Computed values

Task: estimate the HSE06 result for LiGaVO4 (C2/m).
Answer: maximum absolute local magnetic moment on V (atomic-sphere integration) 0.81 Bohr magnetons

Task: estimate the HSE06 result for Ca2BiMnO6 (C2/m).
Answer: maximum absolute local magnetic moment on Mn (atomic-sphere integration) 3.29 Bohr magnetons

Q: What does HSE06 give for Cs2CuF4 (I4/mmm)?
A: The maximum absolute local magnetic moment on Cu (atomic-sphere integration) is 0.78 Bohr magnetons.

Task: estimate the HSE06 result for Sr2VMoO6 (Pmmm).
Answer: maximum absolute local magnetic moment on V (atomic-sphere integration) 1.40 Bohr magnetons and maximum absolute local magnetic moment on Mo (atomic-sphere integration) 0.88 Bohr magnetons

Q: What does HSE06 give for CsTl2WCl8 (P2/m)?
A: The maximum absolute local magnetic moment on W (atomic-sphere integration) is 0.62 Bohr magnetons.

Task: estimate the HSE06 result for CeMn2UO8 (I-4).
Answer: maximum absolute local magnetic moment on Mn (atomic-sphere integration) 3.24 Bohr magnetons and maximum absolute local magnetic moment on U (atomic-sphere integration) 0.17 Bohr magnetons

Q: What does HSE06 give for Fr3Ce(PO4)2 (P-3m1)?
A: The maximum absolute local magnetic moment on Ce (atomic-sphere integration) is 0.94 Bohr magnetons.

Task: estimate the HSE06 result for AuGeTeO6 (C2/c).
Answer: maximum absolute local magnetic moment on Au (atomic-sphere integration) 0.55 Bohr magnetons

Task: estimate the HSE06 result for Cs3SrNi2F9 (P-3m1).
Answer: maximum absolute local magnetic moment on Ni (atomic-sphere integration) 1.76 Bohr magnetons

Q: What does HSE06 give for CuNi2S4 (Fd-3m)?
A: The maximum absolute local magnetic moment on Ni (atomic-sphere integration) is 0.92 Bohr magnetons, the maximum absolute local magnetic moment on Cu (atomic-sphere integration) is 0.16 Bohr magnetons and the maximum absolute local magnetic moment on S (atomic-sphere integration) is 0.12 Bohr magnetons.

Q: What does HSE06 give for MgIrCl6 (C2)?
A: The maximum absolute local magnetic moment on Ir (atomic-sphere integration) is 0.60 Bohr magnetons.

Task: estimate the HSE06 result for Tl2VCl4 (I4/mmm).
Answer: maximum absolute local magnetic moment on V (atomic-sphere integration) 2.46 Bohr magnetons

Q: What does HSE06 give for potassium iron(II) fluoride (Cmmm)?
A: The maximum absolute local magnetic moment on Fe (atomic-sphere integration) is 3.47 Bohr magnetons.
Experiment gives KFeF3 (perovskite, Pm-3m) an ordered moment of 4.4 μB (for Fe, neutron diffraction).

Q: What does HSE06 give for LiCuPaS3 (P2_1/m)?
A: The maximum absolute local magnetic moment on Pa (atomic-sphere integration) is 0.86 Bohr magnetons.

Q: What does HSE06 give for Ag2CuFeO4 (P2/m)?
A: The maximum absolute local magnetic moment on Fe (atomic-sphere integration) is 4.04 Bohr magnetons, the maximum absolute local magnetic moment on Cu (atomic-sphere integration) is 1.06 Bohr magnetons and the maximum absolute local magnetic moment on O (atomic-sphere integration) is 0.38 Bohr magnetons.

Q: What does HSE06 give for TiVO4 (C222_1)?
A: The maximum absolute local magnetic moment on V (atomic-sphere integration) is 0.80 Bohr magnetons.